First-principles data

Within DFT-PBEsol, Hf2Cu2Ga [No. 127] is found to have a C33 of 176.3 GPa, a C44 of 89.56 GPa, a VRH Poisson's ratio of 0.316, a longitudinal sound velocity vl (polycrystalline) of 4.430 km/s, a polycrystalline shear wave velocity of 2.297 km/s and a Debye temperature ΘD from the average sound velocity of 303.0 K. A neutral Sn vacancy (site 1 of 3) in Sn3Ge4C [P3m1] (32-atom cell) was studied in MS2, where its density of states N(E) averaged over approximately EF ± 0.4 eV equals 0.209 states/eV per atom. Within DFT-PBEsol, the Zr_Ti defect (12-fold site) in Ti2As [No. 157] (on 1 of 18 sublattice sites) is found to have a substitution energy E_sub of 0.6 eV. Pd3AuCu [No. 15] was studied in BLYP, where its density of states N(E) averaged over approximately EF ± 0.2 eV equals 0.992 states/eV per atom. The (100) facet of HfTi2O [No. 65] (6.9 Å thick film) was studied in HSEsol+SOC, where its computed band gap Eg equals 0.0 eV. Within DFT-r2SCAN, Zr12Ag2ZnGa [Fm-3] is found to have a density of states N(E) averaged over approximately EF ± 0.4 eV of 0.952 states/eV per atom and an alloy formation enthalpy from the Pm-3 parent compounds Zr6AgGa and Zr6AgZn of -0.356 meV/atom. Within r²SCAN+D3(BJ), an ultrathin sheet of Hf2TiTe6 [No. 148] (2-layer stack) is found to have a cleavage energy Ecl of 0.4 J/m2. Pd3NiGe4 [No. 6] was studied in DFT-PBEsol, where its enthalpy of formation equals -0.5 eV per atom.